Computed values

[r2SCAN] Sn4Ge7Si (space group P3m1), -3% biaxial strain in the (0001) plane (remark: doubtful): strain energy = 20.20 meV per atom
[rVV10] Sn2Ge2SSe3 (space group Pm), +3% biaxial strain in the (001) plane: strain energy = 10.12 meV per atom, average in-plane stress (tensile positive) = 1.899 GPa